[r²SCAN] interstitial W in phosphosilicate glass, one P to every eight Si, charge +2, mean over cells' lowest sites (remark: this method missed its lab check; the glass is a bond-switching model): separation of the tungsten atom from its closest neighbor = 1.79 Å